DFT results

gaseous TiH, name: titanium monohydride by ωB97M-V//ωB97X-D3(BJ) → Ti 4s share of the orbital emptied by vertical ionization 70 %, Ti 3d share of the orbital emptied by vertical ionization 22 %, share of the orbital emptied by vertical ionization that lies outside the free atoms' occupied shells 6 %, root-mean-square radius of the orbital emptied by vertical ionization 1.9 Å
gaseous Ti(OtBu), name: (tert-butoxo)titanium by ωB97M-V//ωB97X-D3(BJ) (remark: a ground state's spin is unsure) → Ti 4s share of the orbital emptied by vertical ionization 83 %, Ti 3d share of the orbital emptied by vertical ionization 11 %, share of the orbital emptied by vertical ionization that lies outside the free atoms' occupied shells 5 %, root-mean-square radius of the orbital emptied by vertical ionization 2.0 Å